Calculated properties

With GGA-PBEsol, we obtain for a Bi dopant on a Ge site (site 2 of 2) in ordered Ge0.75Si0.25O2 in C2/m, #12 (16.7% Bi substitution) a cell length a of 8.844 angstrom, a b of 5.864 angstrom, a unit-cell parameter c of 4.481 angstrom, an average distance from the dopant site to its 6 nearest neighbors of 2.125 angstrom and a lattice volume change on a per-atom basis of 7.398 %. With GGA-PBEsol, we obtain for In3AlP3Sb in Cm a volume per atom of 26.2 Å³ per atom. Calculations on a 2D slab of 3R-WS2 in R3m, #160 (3L) with HSE06@PBE (remark: doubtful) yield a CBM depth below vacuum of 3.57 eV. With GGA-PBE, we obtain for KEuAu2Al2(010) surface in Cm, #8 (film thickness 9.7 Å) (remark: doubtful) a mean density of states in a window of roughly ±0.2 eV centred on E_F of 0.826 states/eV per atom and a spin polarization near E_F of 36.59 %.